Simulation summary

At the PBE0-D3(BJ)/SMD//B3LYP-D4 with no outer waters level, the aqueous conversion of [Pb(C2H3O2)2(H2O)] (roughly square pyramidal, singlet, ligand bound by 4 carboxyl O) to [Pb(C2H3O2)2(H2O)2] (pentagonal pyramidal, singlet, ligand bound by 4 carboxyl O) (balanced by liquid water; ligand, in any protonation state: acetate) (remark: not checked against measurements) shows a ΔG° at 25 °C of 14.0 kJ/mol.
According to r2SCAN-D4/SMD//B3LYP-D4 with no outer waters, the aqueous conversion of [Zr(C2H5O2)(OH)(H2O)5]²⁺ (distorted capped octahedral, singlet, ligand bound by 1 alcohol O, protonated at alcohol O) to [Zr(C2H5O2)(OH)(H2O)4]²⁺ (octahedral, singlet, ligand bound by 1 alcohol O, protonated at alcohol O) (balanced by liquid water; ligand, in any protonation state: ethylene glycol) (remark: not checked against measurements) has a ΔG° at 25 °C of 0.9 kJ/mol.
According to LC-ωPBE-D3(BJ)/SMD//B3LYP-D4 with no outer waters, the aqueous conversion of [Hf(C6H4O2)(H2O)6]²⁺ (dodecahedral, singlet, ligand bound by 2 phenolic O) to [Hf(C6H4O2)(H2O)5]²⁺ (capped trigonal prismatic, singlet, ligand bound by 2 phenolic O) (balanced by liquid water; ligand, in any protonation state: catecholate) (remark: not checked against measurements) has a ΔG° at 25 °C of -5.0 kJ/mol.
According to r2SCAN-D4/SMD//B3LYP-D4 with no outer waters, the aqueous conversion of [Ba(C4H5O6)(H2O)8]⁺ (tricapped trigonal prismatic, singlet, ligand bound by 1 carboxyl O, protonated at alcohol O ×2 and carboxyl O) to [Ba(C4H5O6)(H2O)7]⁺ (dodecahedral, singlet, ligand bound by 1 carboxyl O, protonated at alcohol O ×2 and carboxyl O) (balanced by liquid water; ligand, in any protonation state: L-tartrate) (remark: not checked against measurements) has a ΔG° at 25 °C of 3.4 kJ/mol.
At the PBE0-D3(BJ)/SMD//B3LYP-D4 with no outer waters level, the aqueous conversion of [Cu(NO3)(OH)(H2O)4] (octahedral, doublet, ligand bound by 1 O) to [Cu(NO3)(OH)(H2O)3] (square pyramidal, doublet, ligand bound by 1 O) (balanced by liquid water; ligand, in any protonation state: nitrate) (remark: not checked against measurements) shows a ΔG° at 25 °C of -11.3 kJ/mol.
At the r2SCAN-D4/SMD//B3LYP-D4 with no outer waters level, the aqueous conversion of [Ru(C2H5O7P2)(OH)(H2O)2] (octahedral, triplet, ligand bound by 1 alcohol O and 2 phosphoryl O, protonated at phosphoryl O ×2) to [Ru(C2H6O7P2)(OH)2(H2O)2] (octahedral, triplet, ligand bound by 2 phosphoryl O, protonated at alcohol O and phosphoryl O ×2) (balanced by liquid water; ligand, in any protonation state: 1-hydroxyethane-1,1-diphosphonate) (remark: not checked against measurements) shows a ΔG° at 25 °C of 12.0 kJ/mol.
At the r2SCAN-D4/SMD//B3LYP-D4 with no outer waters level, the aqueous conversion of [Zr(C7H4O3)(H2O)6]²⁺ (square antiprismatic, singlet, ligand bound by 1 carboxyl O and 1 phenolic O) to [Zr(C7H5O3)(OH)(H2O)4]²⁺ (pentagonal bipyramidal, singlet, ligand bound by 1 carboxyl O and 1 phenolic O, protonated at carboxyl O) (balanced by liquid water; ligand, in any protonation state: salicylate) (remark: not checked against measurements) shows a ΔG° at 25 °C of -5.7 kJ/mol.
According to ωB97M-V/SMD//B3LYP-D4 with no outer waters, the aqueous conversion of [Co(C9H6NO)(H2O)4]⁺ (octahedral, quartet, ligand bound by 1 phenolic O and 1 ring N) to [Co(C9H6NO)(H2O)3]⁺ (trigonal bipyramidal, quartet, ligand bound by 1 phenolic O and 1 ring N) (balanced by liquid water; ligand, in any protonation state: 8-hydroxyquinolinate) (remark: not checked against measurements) has a ΔG° at 25 °C of 13.6 kJ/mol.
At the LC-ωPBE-D3(BJ)/SMD//B3LYP-D4 with no outer waters level, the aqueous conversion of [WO(C6H4O2)2(OH)]⁻ (distorted octahedral, singlet, ligand bound by 4 phenolic O) to [WO2(C6H4O2)(C6H5O2)(H2O)]⁻ (octahedral, singlet, ligand bound by 3 phenolic O, protonated at phenolic O) (balanced by liquid water; ligand, in any protonation state: catecholate) (remark: not checked against measurements) shows a ΔG° at 25 °C of 7.2 kJ/mol.
At the r2SCAN-D4/SMD//B3LYP-D4 with no outer waters level, the aqueous conversion of [Bi(C5H7O2)(OH)(H2O)2]⁺ (roughly square pyramidal, singlet, ligand bound by 2 carbonyl O) to [Bi(C5H7O2)(OH)(H2O)3]⁺ (pentagonal pyramidal, singlet, ligand bound by 2 carbonyl O) (balanced by liquid water; ligand, in any protonation state: acetylacetonate) (remark: not checked against measurements) shows a ΔG° at 25 °C of -0.4 kJ/mol.
According to ωB97M-V/SMD//B3LYP-D4 with no outer waters, the aqueous conversion of [Ag(C2O4)2]³⁻ (roughly T-shaped, singlet, ligand bound by 3 carboxyl O) to [Ag(C2O4)2]³⁻ (tetrahedral, singlet, ligand bound by 4 carboxyl O) (ligand, in any protonation state: oxalate) (remark: not checked against measurements) has a ΔG° at 25 °C of -2.5 kJ/mol.
At the LC-ωPBE-D3(BJ)/SMD//B3LYP-D4 with no outer waters level, the aqueous conversion of [Cr(CH3N5)(OH)2(H2O)3]⁺ (octahedral, quartet, ligand bound by 1 ring N, protonated at ring N) to [Cr(CH2N5)(OH)(H2O)4]⁺ (octahedral, quartet, ligand bound by 1 ring N) (balanced by liquid water; ligand, in any protonation state: 5-aminotetrazolate) (remark: not checked against measurements) shows a ΔG° at 25 °C of 14.6 kJ/mol.
At the PBE0-D3(BJ)/SMD//B3LYP-D4 with no outer waters level, the aqueous conversion of [Sr(C6H6O7)(H2O)6] (dodecahedral, singlet, ligand bound by 2 carboxyl O, protonated at alcohol O and carboxyl O) to [Sr(C6H6O7)(H2O)7] (dodecahedral, singlet, ligand bound by 1 carboxyl O, protonated at alcohol O and carboxyl O) (balanced by liquid water; ligand, in any protonation state: citrate) (remark: not checked against measurements) shows a ΔG° at 25 °C of 4.2 kJ/mol.
At the ωB97M-V/SMD//B3LYP-D4 with no outer waters level, the aqueous conversion of [Cd(C6H6O7)(H2O)3] (distorted octahedral, singlet, ligand bound by 1 alcohol OH and 2 carboxyl O, protonated at carboxyl O and coordinated alcohol O) to [Cd(C6H6O7)(H2O)4] (octahedral, singlet, ligand bound by 2 carboxyl O, protonated at alcohol O and carboxyl O) (balanced by liquid water; ligand, in any protonation state: citrate) (remark: not checked against measurements) shows a ΔG° at 25 °C of 17.8 kJ/mol.
According to LC-ωPBE-D3(BJ)/SMD//B3LYP-D4 with no outer waters, the aqueous conversion of [Ca(C6H6O7)(H2O)5] (dodecahedral, singlet, ligand bound by 1 alcohol OH and 2 carboxyl O, protonated at carboxyl O and coordinated alcohol O) to [Ca(C6H6O7)(H2O)6] (capped trigonal prismatic, singlet, ligand bound by 1 carboxyl O, protonated at alcohol O and carboxyl O) (balanced by liquid water; ligand, in any protonation state: citrate) (remark: not checked against measurements) has a ΔG° at 25 °C of 17.5 kJ/mol.
According to LC-ωPBE-D3(BJ)/SMD//B3LYP-D4 with no outer waters, the aqueous conversion of [Cr(C2H6NO)(H2O)4]²⁺ (octahedral, quartet, ligand bound by 1 alcohol O and 1 amine N) to [Cr(C2H7NO)(OH)(H2O)3]²⁺ (octahedral, quartet, ligand bound by 1 alcohol OH and 1 amine N, protonated at coordinated alcohol O) (balanced by liquid water; ligand, in any protonation state: ethanolamine) (remark: not checked against measurements) has a ΔG° at 25 °C of 5.4 kJ/mol.